Simulation summary

Formula & Space group & System & Theory & Remark & Result \\
\hline
CaTiO$_{3}$-based perovskite alloy with 1 Nd on the Ca sublattice and 1 Al on the Ti sublattice per 8 formula units & - & SG P1, 1 SQS cell, unstressed, pc axes a ≤ b ≤ c & PBEsol on r2SCAN+rVV10 geometries & not checked against measurements & mean Born effective charge of O along a -2.98 e; mean Born effective charge of O along b -3.00 e; mean Born effective charge of O along c -2.97 e \\
α-aluminum oxide & - & mercury replacing aluminum, charge 0, spin 1/2, about C1 symmetry, nucleus: O with 3 Al at 1.82 to 1.94 Å and 1 Hg at 2.08 Å, 3.0 Å from the atom with the most spin & DD-PBE0 on HSE06 geometries & - & isotropic ¹⁷O hyperfine coupling a -14.4 MHz; axial ¹⁷O hyperfine coupling b (A∥ = a + 2b) -16.3 MHz; net spin on the atom (in its Voronoi cell) 0.086 electrons \\
InGaZnO$_{4}$ (amorphous, low density, 4.75 g/cm³) & - & O atom (bonded to 1 In and 2 Ga; 3.90 Å from the defect) at an O vacancy holding one H (charge -1; as H on metal; the missing O was bonded to 2 In, 1 Ga and 1 Zn; nearest metals In at 1.7 Å, Ga at 2.0 Å, In at 2.4 Å, Zn at 2.7 Å and Zn at 3.4 Å) & LAK on r2SCAN geometries & such values missed their lab check; a learned potential made the glass; it may ionize in a larger cell; metals trap two of the electrons, and in HSE06 such forms are almost never as stable as charge +1 & quadrupole coupling C_Q of ¹⁷O 4.57 MHz \\
fluorinated ($\bar{1}$11) face of monoclinic-phase HfO$_{2}$ carrying 18.3 fluorine atoms per square nanometer & - & Si atom (bonded to 3 H and N) of intact adsorbed SiH3(NiPr2), coverage 0.76 × 10¹⁴ cm⁻² & HSE06 ΔSCF on r2SCAN+rVV10 geometries & not checked against measurements; the surface is metastable, as it has a lower form; a bond of the surface opens & core-level Si 2p3/2 binding-energy shift (relative to Si bonded to 3 H and N in gaseous SiH3(NiPr2)) 0.48 eV \\
a-InGaO (In:Ga = 1:1) & - & Ga atom (bonded to 4 O; 2.82 Å from the defect) at interstitial H (charge +1; as a hydroxyl; nearest metals In at 2.5 Å, In at 2.6 Å, In at 2.7 Å, Ga at 2.8 Å and Ga at 2.8 Å) & r2SCAN & not checked against measurements; a learned potential made the glass; includes a lasting rearrangement of the glass; without the cell's charged background, about 0.2 eV higher per unit of positive charge; with the core hole its sign may differ & initial-state Ga 1s binding-energy shift (relative to its element's mean in the defect-free film) -0.03 eV; initial-state Ga 1s binding-energy shift (relative to the same atom without the defect) 0.05 eV \\
GaN(0001):F (3 F per 4 top Ga) & - & etch step *GaF2 + HF(g) → *GaF2-F + H (on 1 N) (HF splitting its H-F bond), 1.05 nm² surface cell & r2SCAN+rVV10 & not checked against measurements; the polar slab has an unscreened field & adsorption energy before reaction (negative if bound) -1.29 eV \\
amorphous In-Ga-Zn oxide (In:Ga:Zn = 2:3:1) & - & O atom (bonded to 1 In, 1 Ga and 1 Zn; 3.17 Å from the defect) at an O vacancy (charge 0; the missing O was bonded to 2 In and 2 Ga; nearest metals Ga at 1.7 Å, In at 1.9 Å, Ga at 2.6 Å, In at 2.7 Å and Ga at 3.6 Å) & r2SCAN & not checked against measurements; a learned potential made the glass; with the core hole its sign may differ & initial-state O 1s binding-energy shift (relative to its element's mean in the defect-free film) -0.66 eV; initial-state O 1s binding-energy shift (relative to the same atom without the defect) -0.18 eV \\
gaseous GaF(NH2) & - & name: amidofluorogallium & G0W0@ωB97X-D3(BJ)//ωB97X-D3(BJ) & not checked against measurements & binding energy of occupied level 1 (counted from the highest, with levels of like energy grouped) 9.1 eV; binding energy of occupied level 2 (counted from the highest, with levels of like energy grouped) 10.3 eV; binding energy of occupied level 3 (counted from the highest, with levels of like energy grouped) 10.6 eV; binding energy of occupied level 4 (counted from the highest, with levels of like energy grouped) 13.6 eV; binding energy of occupied level 5 (counted from the highest, with levels of like energy grouped) 13.8 eV; binding energy of occupied level 6 (counted from the highest, with levels of like energy grouped) 13.8 eV \\
amorphous In2O3 & - & O atom (bonded to 3 In; 2.69 Å from the defect) at interstitial H (charge -1; as H on metal; nearest metals In at 1.9 Å, In at 2.0 Å, In at 2.9 Å, In at 3.3 Å and In at 3.4 Å) & r2SCAN & such values missed their lab check; a learned potential made the glass; the structure isn't a minimum in HSE06; usually not the lowest form at this charge & quadrupole coupling C_Q of ¹⁷O 5.42 MHz; field-gradient asymmetry η 0.40 \\
α-cristobalite SiO$_{2}$(101) surface with 4.9 single silanol groups per nm² & - & band of the antisymmetric deformation of CH3 bonded to N (8 modes per cell) at the reacting site after the step O-Mo(NMe2)3* → O-MoH(NMe2)2* + MeN=CH2 (earlier: Mo(NMe2)4 binds at O-H and loses NMe2 as HNMe2), cell area 1.6 nm² & rev-vdW-DF2 & not checked against measurements; the product may have lower forms & infrared intensity (per cell, field normal to the surface) 22 km/mol \\
HCOOH on EtCp-precovered Ir(211) (1.6 EtCp/nm²) & - & surface cell area 1.82 nm² & rev-vdW-DF2 & - & net Bader charge on the adsorbate -0.03 e; work function change on adsorption -0.22 eV; highest harmonic wavenumber of the adsorbate 3011 cm-1 \\
cubic Cu (copper) & Fm$\bar{3}$m, #225 & randomly placed Ir atoms on Cu sites, 2.9 defects per 100 lattice sites & r2SCAN on PBEsol geometries & - & rough share of the projected density of states at the Fermi level (on Cu) 88 %; rough share of the projected density of states at the Fermi level (on Ir) 12 % \\
hexagonal Ru (ruthenium) & P6$_{3}$/mmc, #194 & cleavage through a sheet of Rh on Ru sites in the (0001) plane, 3.95 Rh atoms/nm² (1 per 4 primitive in-plane cells), charge-neutral supercell, cleavage plane between atomic layers 2.13 Å apart, Rh in the crystal prior to cleavage & r2SCAN & estimated from the stress that remains & expansion normal to the sheet -0.01 Å \\
amorphous In-Ga-Zn oxide (In:Ga:Zn = 1:2:1) & - & O atom (of a hydroxyl; neighbours Ga at 1.87 Å (which has 4 O), Ga at 1.89 Å (5 O); H at 1.016 Å; 1.02 Å from the defect) at interstitial H (charge +1; as a hydroxyl; nearest metals Ga at 2.3 Å, Ga at 2.6 Å, In at 2.7 Å, Ga at 2.8 Å and In at 3.0 Å), 1 eV broadening, energy scale calibrated to ZnO's measured peak & r2SCAN with a full core hole & such values missed their lab check; a learned potential made the glass & onset of the O K-edge absorption (where the cross-section reaches 0.25 Mb) 534.35 eV; centroid of the O K-edge absorption (over 528 to 548 eV) 539.99 eV; peak energy of the O K-edge absorption (1st of 2 peaks) 538.1 eV; peak energy of the O K-edge absorption (2nd of 2 peaks) 547.2 eV \\
fluorinated β-Ga$_{2}$O$_{3}$ (010) surface with an F coverage of 11.6 nm⁻² & - & ligand transfer F* + TiBr4 → Br* + TiFBr3, which hands Br to a top Ga atom (originally bonded to 3 F and 2 O), 1.37 nm² surface cell & r2SCAN+rVV10 & not checked against measurements; the surface is metastable, as it has a lower form & energy of the most strongly bound state found (relative to the separated reactants) -2.44 eV; reaction energy (from the most strongly bound state found to the separated products) 1.68 eV \\
hexagonal Hf (hafnium) & P6$_{3}$/mmc, #194 & migration of the carbon interstitial & r2SCAN & this method missed its lab check on diffusivities & migration barrier for diffusion in three dimensions (without zero-point energy) 2.90 eV; migration barrier for diffusion in three dimensions (with zero-point energy) 2.87 eV \\